According to r2SCAN+rVV10, K3PmTb2Te6 (space group C2/m) has a formation enthalpy of -1.67 eV/atom.
At the r²SCAN level, ZrRu2IrB (space group P4/mmm) shows a formation enthalpy of -0.64 eV/atom.
At the r2SCAN+rVV10 level, C7H15B10CoS2 (space group No. 2) shows a formation enthalpy of -0.06 eV/atom.
At the r²SCAN level, CaCuAu11 (space group C2/m) shows a formation enthalpy of -0.20 eV/atom.
According to r²SCAN, Zr4Ga2S (space group C2/m) has a formation enthalpy of -0.95 eV/atom.
According to r2SCAN+U, CuPdF4 (space group No. 14) has a formation enthalpy of -1.58 eV/atom.
According to r²SCAN, Nb3CrFe8 (space group No. 160) has a formation enthalpy of 0.02 eV/atom.
According to r2SCAN+rVV10, Ca3MgSc3Te8 (space group No. 166) has a formation enthalpy of -1.52 eV/atom.
According to r2SCAN+U+rVV10, MnInCl3 (space group No. 12) has a formation enthalpy of -1.34 eV/atom.
At the r2SCAN+U level, Mn3NbO8 (space group No. 9) shows a formation enthalpy of -2.14 eV/atom.
According to r²SCAN, YPdAl (space group No. 57) has a formation enthalpy of -0.88 eV/atom.
According to r2SCAN+rVV10, caesium selenide (Cs2Se) (space group No. 62) has a formation enthalpy of -1.32 eV/atom.